1. SeOH2 in No. 29, at 1.5 GPa: HSE06+D3 calculated bandgap 3.22 eV
2. Cu2Ag2EuBaGe4 in No. 21, +2% uniaxial strain along [001], other dimensions held: HISS spin polarization ratio near the Fermi energy -0.16 %, max. atomic spin moment ms 6.972 Bohr magnetons
3. Sb2SO5 in No. 8, at 5 GPa: r2SCAN V/N 13.4 Å³/atom
4. NbSb in No. 198: LDA (VWN) D(E) averaged from about 0.2 eV below to about 0.2 eV above EF 0.804 states/eV per atom
5. ordered Hf0.5Zr0.5N in No. 12, +0.5% biaxial strain in the (001) plane: r2SCAN maximum first-shell N–neighbour separation r_max 2.334 Å, strain component in the direction normal to (001) -0.387 %
6. Mo2CrC2 in No. 166, on the lattice of VMo2C2: HSE06 magnetization M 0.37 μB per atom
7. Al6CuRu2 in No. 12, C2/m order: OFR2 (remark: doubtful: it includes the strain energy of another functional's geometry) energy relative to the Immm ordering -1.704 meV/atom
8. Ir2FeHf in No. 123: MACE-MPA-0 (machine-learned potential) ΔHf -0.57 eV/atom
9. Pt2Nb3Ti3 in No. 155: WC D(E) averaged from about 0.2 eV below to about 0.2 eV above EF 0.660 states/eV per atom
10. NiPd2Fe4Mn in No. 123, +2.4% uniaxial strain along [100], other dimensions held: r2SCAN magnetization M 2.15 μB per atom
11. ZnNi2Co in No. 99: PBEsol+SOC magnetization M 0.55 μB per atom
12. VSeTe in P3m1: LDA (VWN) magnetization M 0.27 μB per atom